Task: estimate the DFT (r2SCAN) result for triclinic Mn3Li4O7 (space group P1).
Answer: formation energy -2.19 eV/atom

Q: What does r2SCAN+D4 give for dimorphite (tetraarsenic trisulfide)?
A: The formation energy is -0.13 eV/atom.

Task: estimate the r2SCAN+rVV10 result for trigonal CoLiK2Br6 (space group P-3m1).
Answer: formation energy -1.32 eV/atom

Q: What does r2SCAN+U give for orthorhombic MnB2O4 (space group Ama2)?
A: The formation energy is -2.50 eV/atom.

Task: estimate the DFT (r2SCAN) result for trigonal HfLiSe2 (space group P3m1).
Answer: formation energy -1.40 eV/atom

Task: estimate the DFT (r2SCAN) result for Na3Fe4O8 (space group C2/m).
Answer: formation energy -1.67 eV/atom

Task: estimate the r2SCAN+rVV10 result for MgNi4P2 (space group P42/mnm).
Answer: formation energy -0.57 eV/atom

Q: What does DFT (r2SCAN) give for tetragonal iron digermanide (space group I4/mcm)?
A: The formation energy is 0.10 eV/atom.